Computed values

the gas-phase reaction Sc(Me-amd)3 → Sc(CH3NC(CH3)NCH2)(Me-amd)2 + H, Me-amd: N,N'-dimethylacetamidinate by ωB97M(2)//PBE0-D3(BJ) (remark: not checked against measurements) -> ΔrH(298 K) 360.8 kJ/mol
gas-phase reaction Zr(CH3)2Cp2 → Zr(CH3)Cp2 + CH3 by ωB97M(2)//PBE0-D3(BJ) (remark: not checked against measurements) -> ΔrH(298 K) 264.2 kJ/mol
gas-phase reaction NbF5 + NH3 → NbF4(NH2) + HF by PBE0-D3(BJ) (remark: not checked against measurements) -> ΔH_rxn at 298 K 52.5 kJ/mol, entropy change of the reaction at 298 K and 1 bar 0 J/(mol K)
gas-phase oxidative addition of H₂ to Co(CH₂CHCH₂)(CO)₂ to form CoH₂(CH₂CHCH₂)(CO)₂ by PW6B95-D3(BJ)//ωB97X-D3(BJ) (remark: the same calculation in ωB97M-V missed its lab check on transition metals' reaction enthalpies; a species has a lower, rearranged form) -> ΔrH(298 K) 43.6 kJ/mol
the gas-phase reaction Mo((CH3)3CN)2(N(CH3)2)2 → MoH((CH3)3CN)2(N(CH3)2) + CH3NCH2 by PBE0-D3(BJ) (remark: not checked against measurements) -> ΔrH(298 K) 162.1 kJ/mol, ΔrS(298 K, 1 bar) 173 J/(mol K)
gas-phase reaction SiCl(CH3)3 + cyclo[NHSiH2NHSiH2] → Si(CH3)3(cyclo[NSiH2NHSiH2]) + HCl, second reactant: a molecular model of a silazane ring of two Si; surface modeled: silicon nitride by r²SCAN-D4//ωB97X-D3(BJ) (remark: not checked against measurements; a structure keeps a stray imaginary mode) -> ΔrH(298 K) 30.0 kJ/mol
gas-phase reaction Te(iPr)2 → TeH(iPr) + propene by CCSD(T)//PBE0-D3(BJ) (remark: not checked against measurements) -> ΔH_rxn at 298 K 91.6 kJ/mol
the gas-phase reaction Al(CH3CH(CH3)O)Cl2 → Al(CH3CH(CH2)O)Cl + HCl by CCSD(T)//PBE0-D3(BJ) (remark: not checked against measurements) -> ΔrH(298 K) 246.4 kJ/mol
gas-phase reaction CH3N(CH3)CHO → HN(CH3)2 + CO by CCSD(T)//PBE0-D3(BJ) (remark: not checked against measurements) -> ΔrH(298 K) 60.2 kJ/mol
the gas-phase reaction Al(CH3)2Cp → Al(CH3) + cyclo[CH(CH3)CHCHCHCH] by optB88-vdW//PBE0-D3(BJ) (remark: not checked against measurements) -> ΔrH(298 K) 210.8 kJ/mol
gas-phase reaction TaCl4(NHiPr) → TaCl4(NH2) + propene by CCSD(T)//PBE0-D3(BJ) (remark: not checked against measurements) -> ΔH_rxn at 298 K 77.9 kJ/mol
gas-phase reaction Cd(NEtMe)2 → Cd(NHMe)(NEtMe) + C2H4 by ωB97M(2)//PBE0-D3(BJ) (remark: not checked against measurements) -> ΔH_rxn at 298 K 85.7 kJ/mol
gas-phase reaction CH3CH(CH3)NC(CH3)NC(CH3)CH3 → CH3C(CH3)NC(CH3)N + CH3CHCH3 by CCSD(T)//PBE0-D3(BJ) (remark: not checked against measurements) -> ΔrH(298 K) 323.7 kJ/mol
the gas-phase ligand exchange MoO2F2 + Al(CH3)3 → MoO2(CH3)F + Al(CH3)2F by ωB97M-V//ωB97X-D3(BJ) (remark: not checked against measurements) -> ΔrH(298 K) -78.7 kJ/mol, Gibbs free energy change for the reaction at 100 °C and 1 bar -83.9 kJ/mol, Gibbs free energy change for the reaction at 200 °C and 1 bar -85.7 kJ/mol, Gibbs free energy change for the reaction at 300 °C and 1 bar -87.4 kJ/mol, Gibbs free energy change for the reaction at 400 °C and 1 bar -89.3 kJ/mol
gas-phase reaction AlH2(EtCp) → AlH(EtCp) + H by r²SCAN-D4//PBE0-D3(BJ) (remark: not checked against measurements) -> ΔrH(298 K) 319.0 kJ/mol
the gas-phase ligand exchange PtF6 + Si2H6 → PtHF5 + SiH3SiH2F by PBE0-D3(BJ)//ωB97X-D3(BJ) (remark: not checked against measurements; a species has a lower, rearranged form; strong spin-orbit coupling is left out) -> ΔrH(298 K) -209.6 kJ/mol
gas-phase reaction Si(NMe2)3(OMe) → SiH(NMe2)3 + HCHO by ωB97M(2)//PBE0-D3(BJ) (remark: not checked against measurements) -> ΔH_rxn at 298 K 202.7 kJ/mol
the gas-phase reaction HfCpCl3 + SiF(OSiH3)3 → HfCpCl2F + SiCl(OSiH3)3, second reactant: a molecular model of a fluoride; surface modeled: silica by ωB97M-V//ωB97X-D3(BJ) (remark: not checked against measurements) -> ΔrH(298 K) 33.4 kJ/mol, Gibbs free energy change for the reaction at 100 °C and 1 bar 27.7 kJ/mol, Gibbs free energy change for the reaction at 200 °C and 1 bar 26.6 kJ/mol, Gibbs free energy change for the reaction at 300 °C and 1 bar 25.4 kJ/mol, Gibbs free energy change for the reaction at 400 °C and 1 bar 24.3 kJ/mol
gas-phase ligand exchange Ti(CH3CH(CH3)O)4 + AlH3 → TiH(CH3CH(CH3)O)3 + AlH2(CH3CH(CH3)O) by PBE0-D3(BJ)//ωB97X-D3(BJ) (remark: not checked against measurements) -> ΔrH(298 K) 14.9 kJ/mol
gas-phase reaction WOBr4 → WOBr3 + Br by rev-vdW-DF2//PBE0-D3(BJ) (remark: not checked against measurements) -> ΔrH(298 K) 237.3 kJ/mol
the gas-phase silylation WF6 + SiH2Cl2 → W(SiHCl2)F5 + HF by PBE0-D3(BJ)//ωB97X-D3(BJ) (remark: not checked against measurements) -> ΔrH(298 K) 148.9 kJ/mol
gas-phase silyl group transfer between GeH₄ and Si₂H₆ producing GeH₃SiH₃ and SiH₄ by CCSD(T)//ωB97X-D3(BJ) (remark: not checked against measurements) -> ΔrH(298 K) -15.3 kJ/mol
gas-phase insertion reaction of SiH₂ with RuOF₄ giving RuO(SiH₂F)F₃ by PBE0-D3(BJ)//ωB97X-D3(BJ) (remark: the same calculation in ωB97M-V missed its lab check on transition metals' reaction enthalpies; a species has a lower, rearranged form) -> ΔrH(298 K) -453.5 kJ/mol
gas-phase reaction Mo(O)Et4 → Mo(O)HEt3 + C2H4 by ωB97M(2)//PBE0-D3(BJ) (remark: not checked against measurements) -> ΔH_rxn at 298 K 74.1 kJ/mol